{"formula": "zinc- and hafnium-codoped wurtzite Al0.67Sc0.33N, with 2.08% and 2.08% of cation sites occupied, respectively", "case": "zero external stress, random alloy modelled by one Al30Sc16HfZnN48 SQS", "xc": "HSE06", "clamped static relative permittivity perpendicular to the c axis": 9.37, "ε33^S (static)": 13.41}
{"formula": "wurtzite GaN", "case": "(0001) film at +2% biaxial strain", "xc": "r²SCAN+rVV10", "remark": "not checked against measurements", "clamped static relative permittivity perpendicular to the c axis": 10.20, "ε33^S (static)": 10.78}
{"formula": "wurtzite Al0.75Sc0.25N with substitutional Si (2.08% of cations) and substitutional C (2.08% of anions)", "case": "zero external stress, random alloy modelled by one Al35Sc12SiCN47 SQS", "xc": "r²SCAN", "clamped static relative permittivity perpendicular to the c axis": 9.19, "ε33^S (static)": 12.24}
{"formula": "zinc- and hafnium-codoped wurtzite Al0.75Sc0.25N, with 8.33% and 8.33% of cation sites occupied, respectively", "case": "zero external stress, random alloy modelled by one Al28Sc12Hf4Zn4N48 SQS", "xc": "LDA", "clamped static relative permittivity perpendicular to the c axis": 10.17, "ε33^S (static)": 14.85}
{"formula": "wurtzite AlN with 4.17% B on the cation sublattice", "case": "(0001)-oriented film at -1% biaxial strain, single Al46B2N48 special quasirandom structure", "xc": "PBEsol", "remark": "not checked against measurements", "clamped static relative permittivity perpendicular to the c axis": 8.27, "ε33^S (static)": 9.75}
{"formula": "wurtzite AlN with Si on 6.25% of the cation sites and compensating vacancies on 2.08% of the cation sites", "case": "stress-free, one quasi-random Al44Si3N48 cell", "xc": "HSE06", "clamped static relative permittivity perpendicular to the c axis": 7.89, "ε33^S (static)": 9.31}
{"formula": "magnesium- and hafnium-codoped wurtzite GaN, with 16.7% and 16.7% of cation sites occupied, respectively", "case": "(0001)-oriented film at -2% biaxial strain, single Ga32Mg8Hf8N48 special quasirandom structure", "xc": "LDA", "remark": "not checked against measurements", "clamped static relative permittivity perpendicular to the c axis": 10.17, "ε33^S (static)": 11.80}
{"formula": "strontium- and zirconium-codoped wurtzite GaN, with 25% and 25% of cation sites occupied, respectively", "case": "zero external stress, random alloy modelled by one Ga24Sr12Zr12N48 SQS", "xc": "r²SCAN+rVV10", "remark": "not checked against measurements", "clamped static relative permittivity perpendicular to the c axis": 14.71, "ε33^S (static)": 17.87}